Simulation summary

- Tl2WCl6 in Fm-3m, neutral W-on-Tl antisite, 36-atom cell: PBE electronic density of states near the Fermi level (within about 0.4 eV) 0.827 states/eV per atom
- (110)-oriented gallium(III) antimonide surface in P4/mmm, 11.6 Å thin film: PBE nearest-neighbor distance averaged over all atoms 2.841 Å, z_max − z_min of the slab's atomic positions 9.317 Å, shortest interatomic contact 2.770 Å
- Co2CdSi in P4/mmm: SevenNet-0 (machine-learned potential) elastic stiffness constant C44 44.57 GPa, Poisson's ratio νH in the Hill approximation 0.361, speed of sound (longitudinal, polycrystalline) 5.637 km/s, transverse sound velocity vt of the polycrystalline aggregate 2.625 km/s, Debye temperature derived from elastic moduli 374.4 K
- (110)-oriented YScN2 surface in P4/mmm, 4.7 Å thin film: AM05 calculated VBM–CBM gap 0.24 eV
- HfZr2CN2 in P-3m1: PBEsol elastic stiffness constant C33 445.4 GPa, elastic stiffness constant C44 197.6 GPa, Poisson's ratio νH in the Hill approximation 0.223, speed of sound (longitudinal, polycrystalline) 7.290 km/s, transverse sound velocity vt of the polycrystalline aggregate 4.354 km/s, Debye temperature derived from elastic moduli 626.7 K
- ZnLa2TiO6 in R-3: PBE a 5.676 Å, unit-cell parameter c 13.55 Å
- (11-20)-oriented Li2Ag surface in R3m, 5.9 Å thin film: PBE nearest-neighbor distance averaged over all atoms 2.638 Å, z_max − z_min of the slab's atomic positions 5.489 Å, shortest interatomic contact 2.622 Å
- Bi2Sb2SeTe2S3, Sb-site Si (3-fold site) in a sheet, 25% Si-doped: HSE06@PBE calculated largest gap near EF 0.507 eV, calculated energy of the lowest unoccupied state relative to the highest occupied state 0.507 eV, net spin magnetic moment per cell 0.988 μ_B, maximum local spin moment 0.162 μ_B